half-Heusler MnIrSn by DFT-r2SCAN → formation energy -0.3 eV/atom